Calculated properties

substrate-free ZrO2 film 8 cation layers thick, cut parallel to the (011) plane of the non-polar Pbcn crystal, indexed in a 5.0 × 5.6 × 5.2 Å basis, double-sided H2O adsorption, 3 per side per 38 Å² cell by r²SCAN+rVV10 (remark: not checked against measurements; the Pbcn crystal isn't quite a minimum) -> energy with respect to the bulk monoclinic (P21/c) phase and isolated H2O at 0 K 100.5 meV per cation
freestanding HfO2 membrane with (100) faces and 8 cation layers, derived from the tetragonal P42/nmc polymorph, indexed in a 3.6 × 3.6 × 5.2 Å basis, double-sided H2O adsorption, 5 per side per 37 Å² cell by r²SCAN on r²SCAN+rVV10 geometries (remark: not checked against measurements; it may have no barrier to the lower form; only metastable) -> energy with respect to the bulk monoclinic (P21/c) phase and isolated H2O at 0 K -86.9 meV per cation
a free-standing (010) film of 6 cation layers cut from non-polar orthorhombic (Pbcn) Hf0.5Zr0.5O2, indexed on a 4.9 × 5.7 × 5.2 Å cell, Hf and Zr in alternate planes, with 2 H2O taken up on each face per 26 Å² cell by one-shot HSE06 on r²SCAN+rVV10 orbitals and geometries (remark: not checked against measurements; it may have no barrier to the lower form; only metastable) -> energy with respect to the bulk monoclinic (P21/c) phase and isolated H2O at 0 K 78.1 meV per cation